First-principles data

| formula | symmetry | method | mean distance from the Zr site to its 6 nearest neighbours [Å] |
|---|---|---|---|
| TiZr3O8 | #10 | DFT (PBEsol) | 2.089 |
| HZO | #12 | DFT (r2SCAN) | 2.123 |
| ZrSSe | #12 | PBE+D3(BJ) | 2.621 |
| ZrSn3S6Se2 | #8 | DFT (PBEsol) | 2.599 |
| VZrS4 | #10 | PBE+D3(BJ) | 2.525 |
| Zr2TiCrN4 | P2/m | DFT (PBE) | 2.256 |
| ZrSi2O6 | #15 | DFT (PBE) | 2.128 |
| WZr2SnS8 | C2/m | DFT (PBE) | 2.572 |
| ZrPtSe4 | #10 | PBE+D3(BJ) | 2.680 |
| TaZrSe4 | #10 | PBE+D3(BJ) | 2.667 |
| Zr3SiO8 | #12 | DFT (PBE) | 2.111 |
| ZrMoWTiO8 | #6 | DFT (PBEsol) | 2.079 |